First-principles data

Crystal	Space group	Case	Functional	Remark	Result
Ni6Pt	R-3m	-	PBEsol	-	lattice constant a 2.547 Å; lattice constant c 42.33 Å
SnCuO2	P4mm	two-dimensional structure, 1 ML	LDA	-	cleavage energy 0.24 J/m2
CrTiB4	P6/mmm	carbon incorporated on the boron sublattice (C_B), doped with 25% carbon	r²SCAN	-	density of states within about 0.4 eV of the Fermi level 0.300 states/eV per atom; spin polarisation near the Fermi level 43.73 %; net spin moment of the cell 2.899 μB; largest spin moment on one atom 2.858 μB
ZrHf2CN2(001) surface	I4/mmm	slab thickness = 13.9 Å	PBEsol	doubtful: it includes the strain energy of another functional's geometry	surface energy 1.49 J/m2